First-principles data

V_O in low-density a-InGaZnO4 (4.75 g/cm³) (independent structural model 3 with 168 atoms) was studied in HISS + transition-state theory with r²SCAN prefactors (remark: a learned potential made the glass; not checked against measurements), where its activation energy of the defect's diffusivity (charge +2, 100 to 400 °C) equals 1.66 eV and its log10 of the diffusivity's Arrhenius prefactor in cm²/s (charge +2, 100 to 400 °C) equals -0.9.